First-principles data

[DFT-r2SCAN] CaBa3GeN4 (space group P212121, orthorhombic): computed Eg^dir = 1.34 eV
[DFT-HSE06] ZrAl2MgN4 (space group Pc, monoclinic): computed Eg^dir = 4.92 eV, computed fundamental gap including spin–orbit effects = 4.59 eV
[r²SCAN+U] V2Y5O12 (space group P-1, triclinic): computed Eg^dir = 1.05 eV
[DFT-HSE06] rocksalt CoO: computed Eg^dir = 4.22 eV
[DFT-HSE06] Zn4Mn4Ba3As4Te5 (space group P-4m2, tetragonal): computed Eg^dir = 1.24 eV, computed fundamental gap including spin–orbit effects = 1.14 eV
[r²SCAN+rVV10] PmP2O6Br (space group P21, monoclinic) (remark: 4f levels left out): computed Eg^dir = 4.30 eV
[r²SCAN+rVV10] ZrInTbS5 (space group Pnma, orthorhombic) (remark: 4f levels left out): computed Eg^dir = 1.46 eV
[DFT-r2SCAN] CuAl3O5 (space group P21/m): computed Eg^dir = 2.66 eV
[DFT-HSE06] MgCu2SiTe3S (space group Cm, monoclinic): computed Eg^dir = 1.75 eV, computed fundamental gap including spin–orbit effects = 1.60 eV
[r²SCAN+rVV10] Si2Sb2Te (space group P21/m, monoclinic): computed Eg^dir = 0.41 eV
[r²SCAN+rVV10] Ta2O7C (space group P-1, triclinic): computed Eg^dir = 2.72 eV
[r²SCAN+U] CuCl2 (space group P21/c, monoclinic): computed Eg^dir = 1.20 eV